r²SCAN+U+rVV10 gives the (13-1) surface of CuNi2(PO4)2 (P21/c) a surface energy per unit area of 1.0 J m⁻².
r²SCAN gives the (2-1-11) surface of Ta6MoN7 (P31) a surface energy per unit area of 3.0 J m⁻².
r²SCAN predicts that the (10-10) surface of Ni2PtGa3 (P6/mmm) (no spin) has a surface energy per unit area of 1.7 J m⁻².
r²SCAN gives a barium monoxide(210) slab (F$\bar{4}$3m, cubic) a surface energy per unit area of 0.7 J m⁻².
r²SCAN predicts that an ordered In$_{0.2}$Ga$_{0.8}$Sb(110) slab (Imm2, orthorhombic) has a surface energy per unit area of 0.6 J m⁻².
r²SCAN gives a SrCuGa(210) slab (P2$_{1}$3, cubic) a surface energy per unit area of 0.9 J m⁻².
r²SCAN predicts that the (101) surface of AcAsS (Pnma) has a surface energy per unit area of 0.6 J m⁻².
r²SCAN+rVV10 predicts that a Sr$_{6}$WO$_{6}$F$_{6}$(01$\bar{1}$2) slab (R$\bar{3}$, rhombohedral) has a surface energy per unit area of 0.9 J m⁻².
r²SCAN+rVV10 gives a Ce$_{2}$Y$_{2}$O$_{7}$(110) slab (Fd$\bar{3}$m, cubic) (remark: may be polar) a surface energy per unit area of 1.1 J m⁻².
r²SCAN predicts that the (010) surface of NiRuP6 (C2/m) (no spin) has a surface energy per unit area of 1.2 J m⁻².
r²SCAN+D4 predicts that the (0001) surface of CuTe (R-3m) has a surface energy per unit area of 0.3 J m⁻².
r²SCAN+rVV10 gives the (110) surface of CdZnIn4Se4S4 (F-43m) (remark: may be polar) a surface energy per unit area of 0.7 J m⁻².
r²SCAN predicts that the (021) surface of Ni2B (Cmce) (no spin) has a surface energy per unit area of 2.6 J m⁻².
r²SCAN+rVV10 gives the (001) surface of Rb2CuVTe4 (Fddd) a surface energy per unit area of 0.2 J m⁻².
r²SCAN+U+rVV10 predicts that the (001) surface of CuGeO3 (P-1) has a surface energy per unit area of 0.4 J m⁻².
r²SCAN+U+rVV10 predicts that a wolframite-type zinc molybdate(120) slab has a surface energy per unit area of 0.9 J m⁻².
r²SCAN predicts that a CoPtP(112) slab (Pnma, orthorhombic) (nonmagnetic calculation) has a surface energy per unit area of 1.5 J m⁻².
r²SCAN predicts that a barium indate(100) slab (I4$_{1}$22, tetragonal) has a surface energy per unit area of 0.9 J m⁻².
r²SCAN gives the (10-14) surface of Pb3CuRu4O14 (R-3m) a surface energy per unit area of 1.1 J m⁻².
r²SCAN+rVV10 gives a LiInHfZrS$_{6}$(100) slab (C2/c, monoclinic) a surface energy per unit area of 0.7 J m⁻².
r²SCAN predicts that a PdHf$_{7}$O$_{16}$(010) slab (C2/c, monoclinic) has a surface energy per unit area of 1.5 J m⁻².
r²SCAN gives a ThZrSb(112) slab (P4/nmm, tetragonal) a surface energy per unit area of 1.3 J m⁻².
r²SCAN predicts that a Sc$_{7}$AlO$_{12}$(11$\bar{2}$3) slab (R$\bar{3}$, rhombohedral) has a surface energy per unit area of 1.6 J m⁻².
r²SCAN+rVV10 predicts that the (011) surface of Sb(N3)3 (P-1) has a surface energy per unit area of 0.3 J m⁻².
PBEsol gives a La$_{2}$NiBi(101) slab (Pnma, orthorhombic) (nonmagnetic calculation) a surface energy per unit area of 0.8 J m⁻².
r²SCAN+rVV10 predicts that a Sr$_{2}$CaWO$_{6}$(110) slab (P2$_{1}$/c, monoclinic) has a surface energy per unit area of 1.3 J m⁻².
r²SCAN predicts that the (103) surface of Cu2ZnSiO4 (I-42d) has a surface energy per unit area of 1.2 J m⁻².
r²SCAN gives a Ca$_{3}$C$_{3}$Se(20$\bar{2}$3) slab (P$\bar{6}$m2, hexagonal) (remark: may be polar) a surface energy per unit area of 0.9 J m⁻².
r²SCAN+U+rVV10 gives a Cu$_{5}$O$_{5}$N(01$\bar{2}$) slab (P$\bar{1}$, triclinic) (remark: perhaps lowered by a distortion) a surface energy per unit area of 1.2 J m⁻².
r²SCAN gives a Th$_{2}$HfTaON$_{5}$(111) slab (Pc, monoclinic) a surface energy per unit area of 1.6 J m⁻².
r²SCAN predicts that a Ti$_{3}$Co$_{4}$Be$_{7}$Si(331) slab (Fm$\bar{3}$m, cubic) (nonmagnetic calculation) has a surface energy per unit area of 2.8 J m⁻².
r²SCAN+rVV10 gives a Hf$_{2}$AlN MAX phase(20$\bar{2}$1) slab a surface energy per unit area of 2.1 J m⁻².